Computed values

At the r²SCAN level, the Fr-Ga compound FrGa3 (space group I-4m2) shows an occupation n_4s per Ga atom of 1.1, a centroid of the occupied Ga 4s PDOS (E_VBM = 0) of -5.96 eV, an occupation n_4p per Ga atom of 2.1 and a centroid of the occupied Ga 4p PDOS (E_VBM = 0) of -2.94 eV.
According to r2SCAN+rVV10, the barium strontium silver antimonide BaSrAg2Sb2 (space group P-3m1) has a C11 of 115 GPa, a C12 of 37.8 GPa, a C13 of 24.3 GPa, a C33 of 57.2 GPa, a C44 of 28.7 GPa and a C14 of 4.2 GPa.